Calculated properties

| crystal | case | method | Si-B Wiberg bond order (bond to the leaving group) | intrinsic atomic orbital charge on the central Si [e] | intrinsic atomic orbital charge on the leaving B [e] | Si-O Wiberg bond order (new bond) |
|---|---|---|---|---|---|---|
| the intermediate in the aqueous oxidation of the Si-B bond of SiF3-BH3⁻ (a cluster model of boron-doped silicon) by peracetic acid | 3 further explicit waters, etchant at 1 mol/L, multistep oxidation; at this point: adduct | ωB97M-V/SMD//B3LYP-D4 | 0.93 | 1.70 | -0.83 | 0.41 |